α-MoO3(010) (initially bare) at a coverage of 5.4 HBr/nm² (in-plane supercell area: 1.29 nm2) was studied in RPBE//r²SCAN+rVV10 (remark: a rebuilt layer, which a real surface needn't reach; the slab may be too thin), where its shift of the vacuum level from the unmodified surface (against the potential deep in the slab) equals -0.54 eV.
Ti substituting for Ga next to C substituting for O in monoclinic gallium oxide (charge 0, spin 1/2, on the Ga site with 6 O at a mean 2.00 Å and the O site with 3 Ga at a mean 1.87 Å, about Cs symmetry, nucleus: Ti with 1 C at 1.91 Å and 5 O at 1.92 to 2.15 Å, part of the defect, 1.91 Å from the atom with the most spin) was studied in r²SCAN on HSE06 geometries (remark: transition-metal guests' couplings missed their lab check; this charge is never the stable one; much of the isotropic part may be the PAW potential's error; the orbital term is left out, and may be large; in a test radical the isotropic part was over 25% off the all-electron value), where its isotropic ⁴⁷Ti hyperfine coupling a equals 1.86 MHz.
Within r²SCAN+rVV10, the reaction Si-O-H* + Sn(NMe2)4 → Si-O-Sn(NMe2)3* + HNMe2 (next cycle's ligand exchange; following O-H* + SiCl4 → O-SiCl3* + HCl and then O-SiCl3* + H2O → O-SiCl2(OH)* + HCl and then O-SiCl2(OH)* + H2O → O-SiCl(OH)2* + HCl and then O-SiCl(OH)2* + H2O → O-Si(OH)3* + HCl; the grafted Si is bonded to one O of the surface) on (101)-oriented alpha-cristobalite SiO2 with a silanol number of 4.9 OH/nm2 (all single silanols) (computational cell spanning 1.63 nm^2) is found to have a zero-point correction to the activation barrier (from the adsorbed state) of -0.10 eV, a zero-point correction to the transition-state energy (relative to the separated reactants) of -0.08 eV, a zero-point correction to the adsorption energy before reaction of 0.02 eV and a zero-point correction to the reaction energy (from the separated reactants to the separated products) of -0.01 eV.
a polar Pca2_1 HfO2(001) slab between the (110) faces of two molybdenum electrodes shorted together (8 cation planes thick, bcc Mo strained to fit the film, abrupt single-domain model, polarization counted from cubic fluorite, with 1/2 O removed for each outermost cation at its top interface, polarized toward the top interface, at the interface that the polarization points toward) was studied in r²SCAN+rVV10 (remark: not checked against measurements; the film reconstructed here), where its distance from the film's outermost cations to the electrode's first plane equals 2.43 Å, its buckling of the electrode's first plane equals 0.32 Å, its Bader charge of the nearer half of the electrode equals -2.05 e/nm², its mean Bader charge of the film's outermost O equals -1.27 e and its greatest height of the film's O beyond its outermost cations equals 0.69 Å.
H_i near the interfaces of Hf0.5Zr0.5O2 with a SiO2 interlayer on Si(001) (0.7 Å into the amorphous SiO2 from interface 1, the upper (001) face of Si against SiO2, bonded to 2 Si at charge +1, bonded to 1 Si at charge -1, Fermi level at the VBM of Si, against H2 molecules) was studied in HISS (remark: one site in one model; its depth differs with its charge; not checked against measurements), where its formation energy (charge +1) equals 0.34 eV.
An Al-site vacancy next to Ca substituting for Al in α-alumina (R-3c) (lowest-energy configuration for each charge state) was studied in DD-r²SCAN (remark: not checked against measurements), where its relaxation volume (charge -3, Fermi level at the valence band top) equals 18.3 Å³ and its relaxation volume (charge -3, Fermi level at the conduction band bottom) equals -5.9 Å³.
Cl substituting for Si at the coincidence interface of tetragonal MoSi2(110) with two sheets of graphene (one solute atom per 0.71 nm², matched at 4:13 surface cells, rotated by 13.9°, graphene strained by 2.1% and 1.8%) was studied in r²SCAN+rVV10 (remark: not checked against measurements; an idealized interface, with no sites tried inside the graphene; the solute relaxes over 1 Å off that site), where its segregation energy from a substitutional site in bulk MoSi2 (negative if bound) (most stable site) equals -3.85 eV.
Within HSE06 hybrid DFT, a N-site vacancy next to Fe substituting for Ga in gallium nitride (spin state with total moment 5 μB for defect charge +3 and 4 μB for defect charge +2, metastable form of the defect at charge +2) (remark: such values missed their lab check) is found to have a relaxation energy (charge +3, from the geometry of charge +2) of 0.75 eV, a Huang Rhys factor (charge +3, from the geometry of charge +2) of 33, an effective phonon energy (charge +3, along the +3/+2 configuration coordinate) of 19 meV, a relaxation energy (charge +2, from the geometry of charge +3) of 1.11 eV, a Huang Rhys factor (charge +2, from the geometry of charge +3) of 49 and an effective phonon energy (charge +2, along the +3/+2 configuration coordinate) of 20 meV.
the gas-phase addition MoOCl4 + SiH3N(CH3)2 → Mo(N(CH3)2)(SiH3O)Cl4 was studied in r²SCAN-D4//ωB97X-D3(BJ) (ωB97X-V for some structures) (remark: not checked against measurements), where its reaction enthalpy at 298 K equals -56.3 kJ/mol.
Within rev-vdW-DF2, cyclo-CCCHCHCH adsorbed on the Co/Si-terminated CoSi2(110) surface (remark: the surface itself rearranges) is found to have a shortest bond from adsorbate C to surface Si of 1.87 Å, a shortest bond from adsorbate C to surface Co of 2.09 Å, a longest C-C bond length within the adsorbate of 1.45 Å and a C-H bond length within the adsorbate of 1.09 Å.
the reaction CH3OH* → CH3* + OH* on Si-terminated Mo5Si3(110) was studied in harmonic transition-state theory on rev-vdW-DF2 (remark: this method missed its lab check on barriers; a structure isn't fully relaxed), where its log10 of the forward rate constant in s⁻¹ (200 °C) equals 5.0, its log10 of the forward rate constant in s⁻¹ (300 °C) equals 6.6, its log10 of the forward rate constant in s⁻¹ (400 °C) equals 7.7, its log10 of the backward rate constant in s⁻¹ (300 °C, per site at unit coverages) equals -6.3 and its log10 of the reaction probability per collision from the gas (300 °C) equals -5.1.
Within r²SCAN+rVV10, a single Au adatom on 3% biaxially tensile-strained Cu(111) (remark: this method missed its lab check on metal adatoms) is found to have an adsorption energy from the free atom (negative if bound) of -3.492 eV.
An In atom (bonded to 5 O; 3.66 Å from the defect) at interstitial H (charge +1; as a hydroxyl; nearest metals Zn at 2.4 Å, Zn at 2.4 Å, Zn at 2.5 Å, Zn at 2.5 Å and In at 3.0 Å) in amorphous In-Zn-O with In:Zn = 1:3 was studied in r2SCAN meta-GGA (remark: not checked against measurements; a learned potential made the glass; includes a lasting rearrangement of the glass; without the cell's charged background, about 0.2 eV higher per unit of positive charge; with the core hole its sign may differ), where its initial-state In 1s binding-energy shift (relative to its element's mean in the defect-free film) equals -0.01 eV and its initial-state In 1s binding-energy shift (relative to the same atom without the defect) equals -0.23 eV.
Within HSE06 hybrid DFT, hydrogen-occupied oxygen vacancy (one H) in a-In-W-Zn-O, metal atomic ratio In:W:Zn = 3:1:2 (avg. over sites) (remark: a learned potential made the glass; not checked against measurements; leaves out levels buried in the valence band, so may be too shallow) is found to have a filled Kohn-Sham defect level relative to the conduction band minimum (charge -1) of -1.55 eV.
the wet-etch step cleaving the Si-H bond of Si(GeH3)3-H (SiGe cluster model) with F⁻ and NH4⁺ in water (3 more waters included explicitly, 1 mol dm⁻³ etchant with its components already associated, proceeds associatively) was studied in ωB97M-V/C-PCM//B3LYP-D4 (remark: this method missed its lab check), where its Gibbs energy barrier at 25 °C (largest rise from the reactants or any minimum reached first) equals 107.9 kJ/mol and its log10 of the Eyring rate per bond in s⁻¹ (25 °C, 1 mol/L of preassociated etchant) equals -6.1.
Within r²SCAN+rVV10, polar orthorhombic (Pca21) HfO2 with La on 6.25% of the cation sites, compensating vacancies on 1.56% of the O sites and uncompensated vacancies on 1.56% of the O sites (stress-free, one quasi-random Hf30La2O62 cell, uniform polarization reversal with oxygen crossing the cation planes, through Pbcm) (remark: this method missed its lab check; an electronic state is unsure; real films switch at far lower fields) is found to have an intrinsic coercive field from the path's steepest slope (forward) of 17.7 MV/cm and an intrinsic coercive field from the path's steepest slope (backward) of 18.2 MV/cm.
Within HSE06 on r²SCAN geometries, an O atom (bonded to 2 Ga and 1 Zn; 3.26 Å from the defect) at interstitial H (charge -1; as H on metal; nearest metals Zn at 1.6 Å, Zn at 1.7 Å, Zn at 2.8 Å, Zn at 3.1 Å and Zn at 3.2 Å) in amorphous Ga-Zn-O with Ga:Zn = 1:5 (remark: such values missed their lab check; a learned potential made the glass; usually not the lowest form at this charge; includes a lasting rearrangement of the glass; the sign means little, as η is near 1) is found to have a quadrupole coupling C_Q of ¹⁷O of 4.89 MHz.
Within PBEsol on HSE06 geometries, an O-site vacancy next to Nb substituting for Zr in baddeleyite (zirconia) (charge -2, spin 1/2, on the O site with 4 Zr at a mean 2.21 Å, about C1 symmetry, nucleus: O with 2 Zr at 1.99 to 2.08 Å and 1 Nb at 2.32 Å, 2.32 Å from the atom with the most spin) is found to have an isotropic ¹⁷O hyperfine coupling a of -9.49 MHz, an axial ¹⁷O hyperfine coupling b (A∥ = a + 2b) of -1.34 MHz, a quadrupole coupling eQVzz/h of ¹⁷O of -0.79 MHz and a net spin on the atom (in its Voronoi cell) of 0.014 electrons.
Vacancy-assisted Al migration in titanium monosilicide (Pnma) (Si-site substitution plus Si vacancy, b < c < a cell convention) was studied in RPBE on r²SCAN geometries (remark: the same calculation in r2SCAN missed its lab check), where its activation energy of diffusion at a fixed vacancy concentration equals 2.79 eV.
Within G0W0@ωB97X-D3(BJ)//ωB97X-D3(BJ), gaseous TaCl4(NiPr2) (name: tetrachloro(diisopropylamido)tantalum) (remark: not checked against measurements) is found to have a binding energy of occupied level 13 (counted from the highest, with levels of like energy grouped) of 13.5 eV, a binding energy of occupied level 14 (counted from the highest, with levels of like energy grouped) of 13.5 eV, a binding energy of occupied level 15 (counted from the highest, with levels of like energy grouped) of 13.9 eV, a binding energy of occupied level 16 (counted from the highest, with levels of like energy grouped) of 14.2 eV, a binding energy of occupied level 17 (counted from the highest, with levels of like energy grouped) of 14.3 eV and a binding energy of occupied level 18 (counted from the highest, with levels of like energy grouped) of 14.9 eV.
Within r2SCAN meta-GGA, a Ga atom (bonded to 5 O; 3.66 Å from the defect) at interstitial H (charge -1; as H on metal; nearest metals In at 1.8 Å, In at 2.2 Å, Ga at 2.7 Å, Zn at 2.8 Å and Ga at 2.9 Å) in amorphous multicomponent oxide with In, Ga and Zn cations in a mole ratio of 2:1:2 (remark: not checked against measurements; a learned potential made the glass; usually not the lowest form at this charge; without the cell's charged background, about 0.2 eV higher per unit of positive charge; with the core hole its sign may differ) is found to have an initial-state Ga 1s binding-energy shift (relative to its element's mean in the defect-free film) of -0.37 eV and an initial-state Ga 1s binding-energy shift (relative to the same atom without the defect) of -0.18 eV.
Within GGA-PBEsol, a kink in the step along [-111] on the (211) surface of Mo (Im-3m) (unreconstructed, from the vicinal (15 5 8) surface with kinks 8.1 Å apart and terraces 10.6 Å wide, mean over the Mo atoms with 8 neighbours within 3.25 Å) is found to have an outward displacement from the bulk site (normal to the vicinal surface) of -0.18 Å, a mean change in its bond lengths from the bulk of -2.9 % and a centre of its occupied d states (relative to the Fermi level) of -2.19 eV.
Within r2SCAN meta-GGA, an O atom (bonded to 1 In and 2 Zn; 3.26 Å from the defect) at interstitial H (charge -1; as a hydroxyl; nearest metals Zn at 2.2 Å, In at 2.4 Å, Zn at 2.4 Å, Zn at 2.7 Å and Zn at 3.0 Å) in amorphous multicomponent oxide with In, Ga and Zn cations in a mole ratio of 1:1:2 (remark: not checked against measurements; a learned potential made the glass; it may ionize in a larger cell; metals trap two of the electrons, and in HSE06 such forms are almost never as stable as charge +1; without the cell's charged background, about 0.2 eV higher per unit of positive charge; with the core hole its sign may differ) is found to have an initial-state O 1s binding-energy shift (relative to its element's mean in the defect-free film) of -0.48 eV and an initial-state O 1s binding-energy shift (relative to the same atom without the defect) of 0.01 eV.
the O interstitial near the amorphous Al2O3/monolayer MoS2 interface (depth 2.1 Å in a-Al2O3 from interface 1, q = +2: 1 Al and 1 O neighbours, q = -2: 2 Al and 1 H neighbours) was studied in TASK (remark: one site in one model; includes a wider rearrangement of the stack; not converged with the cell's size; an unsure charge correction; its depth differs with its charge; the same calculation in HSE06 missed its lab check), where its effective correlation energy U (charge +1) equals -1.35 eV.
GaN, layered hexagonal, buckling suppressed by constraint, cation-site dopants Ca (12.5%) and Sn (12.5%) (fully relaxed, single Ga36Ca6Sn6N48 SQS) was studied in r²SCAN+rVV10, where its effective coordination number of N equals 3.6 and its mean bond length of N equals 2.005 Å.
Within r2SCAN meta-GGA, an In atom (bonded to 5 O; 3.45 Å from the defect) at an O vacancy holding one H (charge +1; as H on metal; the missing O was bonded to 1 In and 3 Zn; nearest metals Zn at 1.9 Å, Zn at 2.0 Å, In at 2.3 Å, Zn at 2.6 Å and Zn at 3.4 Å) in amorphous In-Zn-O with In:Zn = 1:2 (remark: not checked against measurements; a learned potential made the glass; without the cell's charged background, about 0.2 eV higher per unit of positive charge; with the core hole its sign may differ) is found to have an initial-state In 1s binding-energy shift (relative to its element's mean in the defect-free film) of 0.58 eV and an initial-state In 1s binding-energy shift (relative to the same atom without the defect) of -0.04 eV.
An O atom (bonded to 4 In at 2.17 to 2.22 Å) in amorphous In-Ga-O with In:Ga = 2:1 (pristine, quenched model 5) was studied in HSE06 on r²SCAN geometries (remark: such values missed their lab check; a learned potential made the glass; the sign means little, as η is near 1), where its quadrupole coupling C_Q of ¹⁷O equals -1.15 MHz.
Within r2SCAN meta-GGA, a Zn atom (bonded to 4 O; 3.99 Å from the defect) at interstitial H (charge +1; as a hydroxyl; nearest metals Ga at 2.3 Å, Zn at 2.4 Å, Ga at 2.5 Å, Ga at 2.5 Å and Zn at 2.6 Å) in amorphous Ga-Zn-O with Ga:Zn = 2:1 (remark: not checked against measurements; a learned potential made the glass; without the cell's charged background, about 0.2 eV higher per unit of positive charge; with the core hole its sign may differ) is found to have an initial-state Zn 1s binding-energy shift (relative to its element's mean in the defect-free film) of 0.50 eV and an initial-state Zn 1s binding-energy shift (relative to the same atom without the defect) of 0.07 eV.
Within RPBE, a single additional P atom in cobalt monosilicide (P213) (Si-site kick-out, with the displaced Si kept in the cell) (remark: not checked against measurements; a lower pair with a displaced host atom isn't counted; may not be converged with the cell's size) is found to have a formation energy relative to that of P's most stable site (extreme Co-rich limit, where a native defect costs no energy) of 6.05 eV, a formation energy relative to that of P's most stable site (extreme Si-rich limit, where a native defect costs no energy) of 4.32 eV and a formation energy relative to that of P's most stable site (chemical potentials midway between their two extremes) of 5.18 eV.
Within HSE06 on r²SCAN geometries, an O atom (bonded to 1 In, 1 Ga and 1 Zn; 3.72 Å from the defect) at an O vacancy with one H 3.6 Å away (charge -1; as H on metal; the missing O was bonded to 2 In and 1 Zn; the metals nearest to the vacant site are In at 1.6 Å, In at 2.1 Å, In at 2.2 Å, Zn at 2.6 Å and Zn at 3.1 Å) in amorphous multicomponent oxide with In, Ga and Zn cations in a mole ratio of 3:1:1 (remark: such values missed their lab check; a learned potential made the glass; it may ionize in a larger cell; metals trap two of the electrons, and in HSE06 such forms are almost never as stable as charge +1) is found to have a quadrupole coupling C_Q of ¹⁷O of 4.30 MHz.
Within HISS, a W vacancy near the interface of a-HfO2 on single-layer WS2 (interface 2, 3.1 Å into the single-layer WS2, bonded to 6 S) (remark: one site in one model; the carrier is trapped on other atoms nearby; the same calculation in HSE06 missed its lab check) is found to have an effective correlation energy U (charge -1) of 0.62 eV and an effective correlation energy U (charge -2) of 0.62 eV.
gaseous MoO(OH)(SH)Br2 was studied in ωB97X-D3(BJ), where its dipole moment equals 1.98 D.